We ran HSE06 on InGaBP3 (P63mc) and found that its electron band mass is 0.24 m_e.
When Ba₄CaO₅ (No. 87) is calculated with HSEsol+SOC (remark: doubtful), the electron band mass is 0.53 m_e.
When LiBSnO₄ (No. 82) is calculated with LAK, the electron band mass is 0.53 m_e.
We ran r²SCAN on Li2O (Fm-3m) (+4.5% uniaxial strain along [111], other dimensions held) and found that its electron band mass is 0.53 m_e.
We ran r2SCAN+D3(BJ)-ATM on CsScS₂O₈ (No. 164) (remark: doubtful) and found that its electron band mass is 1.32 m_e.
We ran r²SCAN on CsKAgAs (No. 40) and found that its electron band mass is 0.29 m_e.
We ran r²SCAN on Cd₄ZnS₅ (No. 160) and found that its electron band mass is 0.16 m_e.
We ran HSE06+D3(BJ) on GeInSbSe (No. 156) and found that its electron band mass is 0.08 m_e.
We ran HSE06 on La₂In₂TeSe₃ (No. 6) (remark: doubtful: the gap is so narrow that the bands may be inverted) and found that its electron band mass is 0.46 m_e.
When Sr4BaS5 (I4/mmm) is calculated with SOGGA11, the electron band mass is 0.46 m_e.
When Fr₂AgBiCl₆ (No. 225) is calculated with r²SCAN, the electron band mass is 0.38 m_e.
When Ca2MoO5 (C2) is calculated with HSEsol, the electron band mass is 2.87 m_e.
We ran r²SCAN on Y₂Si₂S₇ (No. 12) and found that its electron band mass is 0.44 m_e.
When Al₂AsSbO₈ (No. 65) is calculated with MGGAC, the electron band mass is 0.34 m_e.
We ran r²SCAN on Ba₂MgAs₂ (No. 36) and found that its electron band mass is 0.43 m_e.
We ran vdW-DF3-opt1 on Cd₂Mg₄S₅Se (No. 160) and found that its electron band mass is 0.21 m_e.
When TlIn₃H₄S₄ (No. 1) is calculated with HSE06+D3(BJ), the electron band mass is 0.32 m_e.
When C2Br4S2 (P21/c) is calculated with HSE06+D3(BJ), the electron band mass is 1.96 m_e.
When LaHCl₂ (No. 160) is calculated with PBEsol+D3 (remark: doubtful), the electron band mass is 1.94 m_e.
We ran PBEsol on RbMgZnBO₃Br₂ (No. 146) and found that its electron band mass is 0.44 m_e.
We ran LDA on AuSbSe₂ (No. 166) (remark: doubtful) and found that its electron band mass is 0.20 m_e.
When SnBiF₅ (No. 15) is calculated with TASK (remark: doubtful), the electron band mass is 0.57 m_e.
We ran LDA on Al₂NP (No. 31) (remark: doubtful: the gap is so narrow that the bands may be inverted) and found that its electron band mass is 0.24 m_e.
We ran LMBJ on Cu₂InGaTe₄ (No. 121) and found that its electron band mass is 0.19 m_e.
We ran HSE06 on Sr4CdS5 (I4/mmm) and found that its electron band mass is 0.34 m_e.
When InAlSe₂ (No. 62) is calculated with r²SCAN, the electron band mass is 0.32 m_e.
We ran WC+SOC on LiYTe₂ (No. 164) and found that its electron band mass is 0.46 m_e.
We ran PBEsol+D3(BJ) on MgZnSn2P3Sb (P1) (remark: doubtful) and found that its electron band mass is 0.08 m_e.
When InAlPSb (P-4m2) is calculated with r²SCAN, the electron band mass is 0.10 m_e.
We ran AM05+U on CaTaVO₆ (No. 8) (remark: doubtful) and found that its electron band mass is 4.66 m_e.
When ScAlO₃ (No. 161) is calculated with MVS (remark: doubtful), the electron band mass is 2.81 m_e.
When LaYO2H2 (P-4m2) (1 + 1 superlattice) is calculated with PBEsol, the electron band mass is 0.60 m_e.